Calculated properties

orthorhombic magnesium selenite [Pnma], S-for-O substitution (site 2 of 2), 1 of 24 replaced / DD-r²SCANH / calculated largest eigenvalue gap in the neighborhood of the Fermi level: 5.911 eV / calculated energy separation between the highest filled and lowest empty states: 5.911 eV